Calculated properties

[r2SCAN+rVV10] Ge(100)-(2×1), with one OH and one H on each dimer, and every OH on the same side of the row, surface Ge atom (bonded to H and 2 Ge, and to F of the adsorbate; 1.6 Å below the adsorbate-free surface's top heavy atom) beside reacted F2 (split into 2 × F (on Ge)), coverage 0.78 per nm² (remark: other products may be lower): interatomic distance between bonded Ge and H atoms = 1.54 Å, minimum bond distance r_min(Ge–Ge) = 2.42 Å, longest Ge–Ge bond = 2.43 Å, surface–adsorbate Ge–F bond length = 1.78 Å